Simulation summary

Crystal  Space group  Case  Method  Remark  Result  measured
gamma-molybdenum monocarbide  -  -  DFT (PBE)  -  V/N 10.4 Å^3/atom  -
ferroelectric LiNbO3  R3c  -  DFT-LDA  doubtful: it includes the strain energy of another functional's geometry  heat of formation -2.98 eV/atom  formation enthalpy = -1365.2 kJ/mol (hexagonal, 298 K)
niobium nitride (NbN)  I41md, no. 109  (110)-oriented surface, slab thickness = 6.2 Å  DFT (PBE)  -  mean nearest-neighbor separation 2.135 angstrom; film thickness t from the outermost nuclear positions 5.004 angstrom; closest atom–atom distance 2.111 angstrom  -
Cs6Cu2SO  P-3m1  -  SevenNet-l3i5 (machine-learned potential)  -  heat of formation -0.30 eV/atom  -